h-BN in P6_3/mmc, #194, substitutional Be impurity at the B site neighboring a N vacancy, at the measured lattice, charge +1, spin 1/2, about Cs symmetry, nucleus: B with 3 N at 1.42 to 1.45 Å, 2.53 Å from the atom with the most spin
functional: HSE06 hybrid DFT
remark: this charge is never the stable one
¹¹B nuclear quadrupole coupling eQV_zz/h: 3.68 MHz
ηQ: 0.27
integrated spin magnetization in the atom's Voronoi volume: 0.006 electrons
s-projected spin magnetization within the atom's PAW sphere: 0.005 electrons
local p-channel spin population (PAW-sphere projection): 0.003 electrons

wurtzite AlN, substitutional B impurity at the Al site neighboring a substitutional Ge impurity at the Al site, charge 0, spin 1/2, about C1 symmetry, nucleus: B with 4 N at 1.58 to 1.69 Å, part of the defect, 3.14 Å from the atom with the most spin
functional: r²SCAN on HSE06 geometries
remark: this charge is never the stable one
¹¹B nuclear quadrupole coupling eQV_zz/h: -0.44 MHz
integrated spin magnetization in the atom's Voronoi volume: 0.023 electrons